{"compound": "In3S4", "space_group": "Cmmm", "system": "lattice fixed to that of Sc3S4", "method": "r2SCAN", "elastic Debye temperature [K]": 362.4}
{"compound": "Mo8Co", "space_group": "I4/mmm", "method": "r2SCAN", "volume [Å³ per atom]": 15}
{"compound": "Au2AlGaO4", "space_group": "R-3m", "method": "GAM", "lowest optical phonon at the zone centre (negative if imaginary) [cm⁻¹]": 40.31, "mean electronic relative permittivity": 6.730, "long-wavelength refractive index (mean over directions)": 2.594}
{"compound": "MgCd2Sn2Se5", "space_group": "R-3m", "method": "HSE06", "calculated smallest direct gap [eV]": 0.736}